r2SCAN meta-GGA predicts that Ca<sub>4</sub>Ag<sub>4</sub>BAs<sub>3</sub>S<sub>12</sub> in R3 has a bulk modulus of 32 GPa.

r2SCAN meta-GGA predicts that the (100) face of TiNbGaGe<sub>3</sub> in C2 has a work function of 4.34 eV.

r2SCAN meta-GGA predicts that the (101) face of BaSrZrTiN<sub>4</sub> in P4mm has a surface energy of 1.24 J/m².

HSE06 hybrid DFT predicts that Rb<sub>2</sub>CdBr<sub>2</sub>F<sub>2</sub> in I4/mmm has a calculated band gap of 4.64 eV.

r2SCAN meta-GGA gives YSc<sub>2</sub>Si<sub>2</sub> in I4/mmm a density of 3.67 g/cm³, an energy above competing phases of 135 meV/atom, a cohesive energy of 5.00 eV/atom and a states at Fermi level of 0.65 per eV per atom.

r2SCAN+rVV10 gives Ta<sub>7</sub>Te<sub>4</sub>Se<sub>9</sub> in P1 a volume of 22.7 Å³ per atom.

DFT (PBEsol) predicts that the (100) face of CaNiSi<sub>2</sub> in Cmcm (no spin) has a work function of 3.70 eV.

r2SCAN meta-GGA gives BaTaO<sub>3</sub> in Pm-3m a net magnetic moment of 0.00 μB per atom.

r2SCAN+rVV10 predicts that the (001) face of Hg<sub>3</sub>Cd<sub>4</sub>O<sub>6</sub>(OH)Cl in P2<sub>1</sub>/c (remark: the crystal distorts in a learned potential) has a semilocal electron affinity of 5.21 eV and a semilocal ionisation energy of 6.48 eV.

r2SCAN+rVV10 gives GeNbVTe<sub>4</sub> in P2<sub>1</sub> a density of 6.70 g/cm³, an energy above competing phases of 66 meV/atom and a cohesive energy of 4.10 eV/atom.

HSE06 hybrid DFT predicts that Ge3Te2O12 in P21/c has a volume of 13.6 Å³ per atom.

r2SCAN meta-GGA gives LiAsTeO<sub>6</sub> in R3 (remark: with most of the surface rearranged) a flatness of the equilibrium shape of 1 and a share of the equilibrium shape on {0001} of 0.0 %.

r2SCAN+rVV10 gives K<sub>19</sub>BaO(CN<sub>2</sub>)<sub>8</sub>F<sub>3</sub> in Cm a shear modulus of 15 GPa and a Young's modulus of 39 GPa.

r2SCAN+rVV10 gives MgCdSe<sub>2</sub> in I-42d a calculated band gap of 2.11 eV.

r2SCAN meta-GGA gives BiOsSe in P2<sub>1</sub>/c a bulk modulus of 131 GPa.

r2SCAN meta-GGA predicts that rhombohedral CaSnN₂ in R-3m, no. 166 has a density of 5.94 g/cm³, an energy above competing phases of -85 meV/atom and a cohesive energy of 4.33 eV/atom.